Computed values

When Os on Re's site at the I2 stacking fault on (0001) in Re (space group P63/mmc) is calculated with r²SCAN, the Bader charge of Os (on the site nearest the fault plane) is -0.51 e, the distance from Os to its nearest atom (on the site nearest the fault plane) is 2.725 Å, the Bader charge of Os (far from the fault) is -0.49 e, the distance from Os to its nearest atom (far from the fault) is 2.718 Å and the relaxation volume (far from the fault) is -0.8 Å³.
When osmium on the aluminum site (OsAl) in cubic RhAl (space group Pm-3m) is calculated with r²SCAN, the Bader charge of Os is -0.18 e, the magnetic moment of Os is 1.64 μB, the relaxation volume is 5.4 Å³, the shortest Os-Rh distance is 2.63 Å and the shortest Os-Al distance is 2.97 Å.
We ran r²SCAN on a substitutional osmium impurity (OsTa) in cubic Ta (space group Im-3m) and found that its Bader charge of Os is -1.89 e, its magnetic moment of Os is 0 μB, its relaxation volume is -5.5 Å³ and its shortest Os-Ta distance is 2.80 Å.
We ran r²SCAN on Ag-site Os at the (111) ISF in cubic Ag (space group Fm-3m) and found that its Bader charge of Os (on the site nearest the fault plane) is -0.23 e, its distance from Os to its nearest atom (on the site nearest the fault plane) is 2.858 Å, its Bader charge of Os (far from the fault) is -0.21 e, its distance from Os to its nearest atom (far from the fault) is 2.86 Å and its relaxation volume (far from the fault) is -4.2 Å³.